{"compound": "α-cristobalite SiO2(101) with 4.9 single silanols per nm²", "system": "etch step (*O)SiF3 + HCl(g) + NH3(g) → *OH + NH3(g) + SiClF3(g) (HCl breaking the last Si-O back bond, with NH3 as the proton's relay; once the site has reacted with 2 HF), 1.63 nm² cell", "method": "r2SCAN+rVV10", "remark": "a proton is already shared or passed in the adsorbed state", "ΔZPE for co-adsorption of both molecules prior to reaction [eV]": 0.30}
{"compound": "NH2/NH-terminated β-Si3N4(0001) (6.0 NH2/nm², 6.0 NH/nm²)", "system": "etch step (*N)2(*NH)Hf(NH2) + HF(g) + H2O(g) → (*N)2(*NH)HfF + H2O(g) + NH3(g) (HF replacing NH2, with H2O as the proton's relay; Hf in place of the reacting Si atom; the site also has a dative bond to *NH), 1.50 nm² slab model", "method": "r2SCAN+rVV10", "remark": "a proton is already shared or passed in the adsorbed state", "ΔZPE for co-adsorption of both molecules prior to reaction [eV]": 0.25}